First-principles data

L21 MnAu$_2$Al by rSCAN => density of states within about 0.2 eV of the Fermi energy 0.355 states/eV per atom, average Fermi velocity 9.180 10⁵ m/s, electron spin polarization in an energy window around E$_F$ -32.55 %, maximum atom-resolved spin moment 4.055 μ_B
cubic Laves phase SrAl$_2$ by PW91 => density of states within about 0.2 eV of the Fermi energy 0.485 states/eV per atom
MoO$_2$Se (P4/mmm, #123) by revTPSS (remark: doubtful) => density of states within about 0.2 eV of the Fermi energy 0.173 states/eV per atom, average Fermi velocity 4.798 10⁵ m/s
PbSi$_4$CGe$_4$ (R3m, #160) by rev-vdW-DF2 => density of states within about 0.2 eV of the Fermi energy 0.237 states/eV per atom
Pd$_6$GeSi$_2$ (P-62m, #189), +1% uniaxial strain along [11-20] by DFT-PBEsol => density of states within about 0.2 eV of the Fermi energy 0.224 states/eV per atom, strain-induced change in total energy 0.446 meV per atom, uniaxial stress (tension positive) 0.969 GPa
Hf2TaSe6, sheet, +3.2% biaxial strain in its plane by r²SCAN+rVV10 => density of states within about 0.2 eV of the Fermi energy 0.386 states/eV per atom
tetragonal MoB, -2.4% biaxial strain in the (001) plane, other dimensions held by DFT-PBE (remark: doubtful: the average over energy may be far from the value at the Fermi level itself, and can even change the other way) => density of states within about 0.2 eV of the Fermi energy 0.297 states/eV per atom
TaNbCo6 (P-6m2) by DFT-PBE => density of states within about 0.2 eV of the Fermi energy 0.891 states/eV per atom
IrAl3Cu2 (P4mm), at 1.5 GPa by DFT-PBE => density of states within about 0.2 eV of the Fermi energy 0.385 states/eV per atom
GaAlPSb (R3m, #160), -2.25% biaxial strain in the (0001) plane by DFT-PBEsol (remark: doubtful: the average over energy may be far from the value at the Fermi level itself, and can even change the other way) => density of states within about 0.2 eV of the Fermi energy 0.043 states/eV per atom
TiAgCu$_2$ (Fm-3m, #225) by SCAN => density of states within about 0.2 eV of the Fermi energy 0.713 states/eV per atom, average Fermi velocity 3.607 10⁵ m/s
MnP-type PtSi, +1% uniaxial strain along [100] by DFT-PBEsol => density of states within about 0.2 eV of the Fermi energy 0.237 states/eV per atom, strain-induced change in total energy 1.001 meV per atom, uniaxial stress (tension positive) 2.073 GPa